First-principles data

crystal & symmetry & case & method & remark & result \\
\hline
NiRuSc$_4$ & I422 & under 4 GPa pressure & PET-OMat-S (machine-learned potential) & - & C44 16.42 GPa; ν$_{VRH}$ 0.381; longitudinal wave speed c$_L$ in a polycrystal 5.115 km s⁻¹; transverse sound velocity v$_t$ of the polycrystalline aggregate 2.243 km s⁻¹; Debye temperature Θ$_D$ from the average sound velocity 284.1 K \\
ZrSeTe & I2$_1$2$_1$2$_1$ & - & GW (G₀W₀@r2SCAN) & - & theoretical E$_g$ (direct) 2.522 eV; median photon energy hν for optical transitions 4.914 eV \\
C$_8$H$_{14}$O$_4$ & P1 & -0.5% isotropic strain within the (010) plane & HSE06+BSE & - & E$_B$ of the lowest-lying direct exciton 4.062 eV; spectral position of the lowest-energy bright exciton 5.935 eV; index of refraction at 589 nm (excitons included) 1.651 \\
Co$_3$NiGe$_3$Si & R3 & -1.6% isotropic strain within the (10-10) plane & r²SCAN & - & N(E) within ~0.2 eV of E$_F$ 0.402 states/eV per atom; strain-induced change in total energy 6.485 meV/atom; average in-plane stress (tensile positive) -5.694 GPa \\
AuNaCaGeS$_4$ & C2 & -4.5% isotropic strain within the (010) plane & HSE & - & a-axis length 8.949 Å; unit-cell edge length b 7.359 Å; c lattice constant 6.665 Å; theoretical density 4.232 g/cm^3; mean nearest-neighbour distance 2.359 Å; shortest center-to-vertex distance in the Ca coordination polyhedron 2.921 Å \\
PbLa$_2$SrO$_6$ & R-3 & - & r²SCAN & - & hole effective mass m$_h$* harmonically averaged over directions 1.145 m₀; arithmetic mean of the Voigt and Reuss shear moduli 43.20 GPa; Young's modulus (Voigt–Reuss–Hill average) 110.9 GPa; C11 187.9 GPa; C12 86.33 GPa \\
KBrI$_6$ & R-3m & - & LDA & doubtful: it relaxed to a cell whose proportions differ from the given one's by over 8% & V/N 42 Å^3/atom \\
Ni$_2$PdHf$_3$ & P4/mmm & - & LDA (VWN) & - & N(E) within ~0.2 eV of E$_F$ 0.981 states/eV per atom \\
In$_2$CuAsSe$_2$ & I-4m2 & - & HSE & - & V/N 26 Å^3/atom \\
Te2Se & P-3m1 & - & rev-vdW-DF2 & - & avg. Fermi velocity v$_F$ 6.634 10⁵ m/s; total energy with respect to the P63mc structure -3.89 meV/atom \\
AcLi$_2$NaP$_2$ & P-3m1 & [0001] axis strained uniaxially by -1.6% & PET-OMat-S (machine-learned potential) & - & strain-induced change in total energy 1.340 meV/atom; uniaxial tensile stress (negative in compression) -1.369 GPa \\
AlNiTi$_6$ & Pm-3 & - & PET-OMat-S (machine-learned potential) & - & lowest optical-branch frequency at the BZ center (negative for an imaginary mode) 122.7 cm^-1 \\